crystal, system, theory, remark, energy (enthalpy) relative to AbBcA BaCcB stacking [meV per unit cell], interlayer gap Δz between the interfacial atomic planes [angstrom]
a bilayer of α-In2Se3-type In2S3 (fourfold side up) on α-In2Se3-type In2S3 (fourfold side down) midway between AbBcA BaCcB and AbBcA CbAaC stacking, "under a vertical pressure of 2 GPa, sites lettered from the bottom, anions in capitals", rev-vdW-DF2, "not checked against measurements; a layer's own planes slip at some shifts, so it may keep its form only by symmetry", 44.73, 2.749